DFT results

Task: estimate the LDA result for Ruddlesden-Popper Sr2TiO4 with 2 Sr replaced by Ba per 4 formula units (lowest arrangement found, stress-free, space group Pmma, the ideal Ruddlesden-Popper cell's axes a ≤ b) (remark: not checked against measurements).
Answer: unit cell parameter a 3.864 Å, lattice constant b 3.864 Å, lattice constant c 12.566 Å, formula-unit volume 93.79 Å^3 and mean angle subtended at a shared anion by adjacent octahedral cations 179.1 degrees

Q: What does r²SCAN give for the Al–Si complex (AlSi–SiN) in β-silicon nitride (space group P6_3/m, no. 176) (charge +2, C1 symmetry, local vibrational mode: the highest of 3, mostly of atoms other than the defect's Al, in a phonon gap) (remark: its lab check passed, but had no case like this)?
A: The harmonic wavenumber ν̃ is 816 cm-1 and the harmonic LVM frequency for ¹⁵N instead of ¹⁴N at one nitrogen located 2.06 Å from the defect aluminum is 804 cm-1.

Task: estimate the RPBE//rev-vdW-DF2 result for the reaction SiH(CH3)3* → Si(CH3)3* + H* on Ir(111) precovered with 11.6 F per nm² (1.03 nm² cell) (remark: the clean surface's value is doubtful; it binds differently on the clean surface).
Answer: coverage-induced shift of the transition-state energy from its clean-surface value, both relative to the gas phase -0.42 eV

Q: What does r2SCAN + a wind-force scattering model give for the jump of one host Mo atom into a neighboring Mo vacancy in Mo (space group Im-3m) (2.73 Å jump with fractional vector 0.5, 0.5, 0.5) (remark: this method missed its lab check; its sign is often wrong in transition metals)?
A: The electron-wind parameter K = ρZ_wind for I ∥ jump vector, counted negative when the wind drives the atom along the electron flow is 66 μΩ-cm.

Task: estimate the HSE06 result for polar orthorhombic ZrO2 (space group Pca2₁) (cell relaxed to zero stress) (remark: not checked against measurements).
Answer: tr(ε∞)/3 4.69

Q: What does HSE06 give for substitutional Ru on the W site (RuW) in 2H-tungsten disulfide (remark: less sure for a partly filled d or f shell)?
A: The transition level ε(+/0) measured from the VBM is 0.31 eV and the transition level ε(+/0) measured down from the CBM is 1.28 eV.

Q: What does LAK ΔSCF on r2SCAN geometries give for an O atom (neighbours Zn at 1.84 Å (which has 3 O), Zn at 1.89 Å (4 O), Zn at 1.94 Å (4 O); 2.89 Å from the defect) at an O vacancy (charge 0; the missing O was bonded to 1 Ga and 2 Zn; nearest metals Ga at 1.6 Å, Zn at 1.7 Å, Zn at 2.4 Å, Zn at 2.8 Å and Zn at 2.8 Å) in a-Ga-Zn-O (cation ratio Ga:Zn = 1:5) (remark: not checked against measurements; a learned potential made the glass)?
A: The ΔEB(O 1s) with respect to the pristine-film O average is -0.62 eV.

Task: estimate the transition-state theory on optB88-vdW//r2SCAN+rVV10 result for the reaction [C4H9O3P]H* + HfCl4 → [C4H9O3P]HfCl3* + HCl at a full inhibitor layer of butylphosphonic acid (bound by BuPO3H2 + OH* → PC4H10O3* + H2O; 4.7 per nm²), less one molecule per cell, on amorphous Ta2O5 with 4.7 OH per nm² (1.27 nm² cell, gas at 10 Pa) (remark: not checked against measurements; from a constrained structure, not a true saddle; one patch of a glass that a learned potential made; the products lie above the transition state; the reference layer relaxed to a lower form; the slab has a lower form; with estimated vibrations).
Answer: Arrhenius activation energy for reaction from the adsorbed state (250 °C) 0.52 eV, log10(k/s⁻¹) from the adsorbed state at 250 °C 8.1 and log10 of the probability of reaction per gas-surface collision at 250 °C 0.0

Q: What does r2SCAN+rVV10 on rescaled PBEsol geometries give for the Pb impurity on the (100) surface of copper (Cu) (space group Fm-3m, no. 225) (referenced to substitutional Pb on a mid-terrace Cu site in the topmost layer, unreconstructed stepped (9 -1 1) with 11.4 Å terraces and step edges parallel to [011], one Pb every 7.6 Å along the step direction) (remark: not checked against measurements)?
A: The relative energy of the solute on a step-edge Cu lattice site is -0.10 eV, the E_site (solute replacing top-layer Cu at the step foot) is 0.61 eV, the relative energy of the step-bound adatom configuration (additional Cu atom taken at the bulk energy per atom) is -0.03 eV and the energy of the terrace adatom site, with the extra Cu atom at its bulk chemical potential is 0.32 eV.

Q: What does one-shot HSE06 on r2SCAN+rVV10 orbitals and geometries give for a free-standing (110) slab of polar orthorhombic (Pca21) HfO2 with 16 cation layers (polar c axis, bare surfaces) (remark: not checked against measurements)?
A: The surface formation energy (mean of both faces) is 1.7 J m-2, the excess energy over the monoclinic bulk crystal (space group P21/c) is 310.2 meV per cation and the bulk energy of the parent phase with respect to monoclinic P21/c bulk is 71.9 meV per cation.

Task: estimate the r²SCAN result for substitutional Si on the O site (SiO) in cubic indium oxide.
Answer: nearest-neighbour Si–O distance, charge state +6 1.63 Å, Si dopant offset from the lattice site at q = +6 1.96 Å, nearest-neighbour Si–O distance, charge state +4 1.62 Å and Si dopant offset from the lattice site at q = +4 2.66 Å

Task: estimate the LDA result for TiO2 crystallized in the anatase phase (epitaxial (101) film at +0.5% misfit strain, C2/m symmetry, axes referred to the undistorted anatase cell) (remark: not checked against measurements).
Answer: unit cell parameter a 3.731 Å, lattice constant b 3.761 Å, lattice constant c 9.493 Å, formula-unit volume 33.30 Å^3 and largest absolute difference between a cell angle and 90° 0.4 degrees